Simulation summary

compound, space group, method, result
Y₂Zr₄In₃N₃, #15, r²SCAN, average Bader charge of Y 1.64 e; average Bader charge of Zr 1.49 e; average Bader charge of In -1.08 e; average Bader charge of N -1.99 e
Ca₂Pt₃InGa₄, #115, r²SCAN, average Bader charge of Ca 1.45 e; average Bader charge of Pt -1.43 e; average Bader charge of In 0.20 e; average Bader charge of Ga 0.30 e
GdNi₅, #191, r²SCAN, average Bader charge of Gd 1.56 e; average Bader charge of Ni -0.31 e
TcP₄, #61, r²SCAN, average Bader charge of Tc 0.46 e; average Bader charge of P -0.12 e
Sc₂Ir₂Zn, #15, r²SCAN, average Bader charge of Sc 1.62 e; average Bader charge of Ir -1.64 e; average Bader charge of Zn 0.04 e
Pd₂Hg₅, #127, r²SCAN, average Bader charge of Pd -0.09 e; average Bader charge of Hg 0.04 e
Cu3CoO6, Cmmm, r²SCAN+U, average Bader charge of Cu 1.39 e; average Bader charge of Co 1.56 e; average Bader charge of O -0.95 e
C₁₇H₁₈ClNO, #2, r²SCAN+rVV10, average Bader charge of C 0.12 e; average Bader charge of H 0.04 e; average Bader charge of O -1.23 e; average Bader charge of N -1.35 e; average Bader charge of Cl -0.25 e
TlAgInCl₆, #5, r²SCAN+rVV10, average Bader charge of Tl 0.81 e; average Bader charge of Ag 0.85 e; average Bader charge of In 1.74 e; average Bader charge of Cl -0.57 e
Tl₂CrBr₄, #139, r²SCAN+U+rVV10, average Bader charge of Tl 0.73 e; average Bader charge of Cr 1.25 e; average Bader charge of Br -0.68 e
Hf₂MnAg, #123, r²SCAN, average Bader charge of Hf 1.18 e; average Bader charge of Mn -1.32 e; average Bader charge of Ag -1.05 e
LaRh₂PdGa₄, #166, r²SCAN, average Bader charge of La 1.47 e; average Bader charge of Rh -0.89 e; average Bader charge of Pd -0.50 e; average Bader charge of Ga 0.20 e
Ca₃Ga₃Si, #12, r²SCAN, average Bader charge of Ca 1.33 e; average Bader charge of Ga -0.99 e; average Bader charge of Si -1.04 e
low clinoenstatite MgSiO₃, -, r²SCAN, average Bader charge of Mg 1.77 e; average Bader charge of Si 3.32 e; average Bader charge of O -1.70 e
Ni₂RhZn₄, #139, r²SCAN, average Bader charge of Ni -0.23 e; average Bader charge of Rh -0.72 e; average Bader charge of Zn 0.29 e
NbNi₃Pt₄, #139, r²SCAN, average Bader charge of Nb 1.67 e; average Bader charge of Ni 0.27 e; average Bader charge of Pt -0.62 e
Au₆ZnSb, #123, r²SCAN, average Bader charge of Au -0.21 e; average Bader charge of Zn 0.74 e; average Bader charge of Sb 0.51 e
AsSeS, #4, r²SCAN+rVV10, average Bader charge of As 0.75 e; average Bader charge of Se -0.16 e; average Bader charge of S -0.59 e
Zr₃C₂Bi, #194, r²SCAN, average Bader charge of Zr 1.74 e; average Bader charge of C -2.14 e; average Bader charge of Bi -0.92 e
Ca₃Al₂O₆, #139, r²SCAN, average Bader charge of Ca 1.58 e; average Bader charge of Al 2.56 e; average Bader charge of O -1.64 e
C9H14BrNO, Cc, r²SCAN+rVV10, average Bader charge of C 0.11 e; average Bader charge of H 0.04 e; average Bader charge of O -0.65 e; average Bader charge of N -0.61 e; average Bader charge of Br -0.18 e
Zr₃Pd₁₂Al, #123, r²SCAN, average Bader charge of Zr 1.81 e; average Bader charge of Pd -0.59 e; average Bader charge of Al 1.60 e
SrMg3Al2, C2/m, r²SCAN, average Bader charge of Sr 1.35 e; average Bader charge of Mg 1.26 e; average Bader charge of Al -2.57 e
C18H18Cl2N2, P21/c, r²SCAN+rVV10, average Bader charge of C 0.12 e; average Bader charge of H 0.05 e; average Bader charge of N -1.30 e; average Bader charge of Cl -0.28 e